First-principles data

HSE06 run on SrMg2O3 [Immm], (100) surface, 8.3 Å film finished: surface energy = 1.5 J/m2
optPBE-vdW run on Hf5C4N [Immm], (010) surface, 4.6 Å film (remark: doubtful: it includes the strain energy of another functional's geometry) finished: surface energy = 2.0 J/m2